When tetragonal Ni₂ZrSi₂ (I4/mmm) ((100) plane strained biaxially by -1%) is calculated with HSE06, the electronic DOS in a window of about ±0.2 eV centered on the Fermi energy is 0.350 states/eV per atom, the elastic strain energy is 2.701 meV atom⁻¹ and the mean in-plane stress σ_∥ (positive = tensile) is -3.306 GPa.

When rhombohedral Zn₄PbSSe₄ (R3m) is calculated with r2SCAN, the electronic DOS in a window of about ±0.2 eV centered on the Fermi energy is 0.079 states/eV per atom.

We ran PBEsol on Pd6AuCu (P4/mmm) (+2.4% uniaxial strain along [001]) and found that its electronic DOS in a window of about ±0.2 eV centered on the Fermi energy is 1.042 states/eV per atom, its elastic strain energy is 2.842 meV atom⁻¹ and its uniaxial tensile stress (negative in compression) is 2.643 GPa.

We ran PBEsol on monoclinic ZnCu₂GeSTe₃ (Cm) ((001) plane strained biaxially by +2.4%) and found that its electronic DOS in a window of about ±0.2 eV centered on the Fermi energy is 0.074 states/eV per atom, its elastic strain energy is 5.661 meV atom⁻¹ and its mean in-plane stress σ_∥ (positive = tensile) is 1.547 GPa.

When monoclinic HfSbTe₄ (C2/m) is calculated with r2SCAN+D3(BJ), the electronic DOS in a window of about ±0.2 eV centered on the Fermi energy is 0.432 states/eV per atom.

When V2Au (C2/m) (+1% biaxial strain in the (100) plane) is calculated with r2SCAN, the electronic DOS in a window of about ±0.2 eV centered on the Fermi energy is 0.942 states/eV per atom, the elastic strain energy is 2.126 meV atom⁻¹ and the mean in-plane stress σ_∥ (positive = tensile) is 2.368 GPa.

When monoclinic Mg₂Ca₃Ge₄ (C2/m) is calculated with MS-B86bl, the electronic DOS in a window of about ±0.2 eV centered on the Fermi energy is 0.259 states/eV per atom.

We ran LDA on rhombohedral CdSbP (R3m) and found that its electronic DOS in a window of about ±0.2 eV centered on the Fermi energy is 0.367 states/eV per atom and its mean Fermi velocity ⟨v_F⟩ is 8.595 10⁵ m/s.